{"formula": "ordered Hf0.5Zr0.5O2", "sg": "#4", "case": "Ti interstitial (Ti_i), chemically ordered alloy, growth conditions giving the lowest formation energy, Δμ(Ti) = -0.28 eV with respect to elemental Ti", "xc": "r2SCAN with HSE06 band edges", "remark": "a lower state may be missing; not checked against measurements", "defect formation energy at the valence band maximum (q = +3) [eV]": -7.55, "defect formation energy at the valence band maximum (q = +2) [eV]": -4.26, "defect formation energy at the valence band maximum (q = +1) [eV]": -0.15, "defect formation energy at the valence band maximum (q = 0) [eV]": 4.14}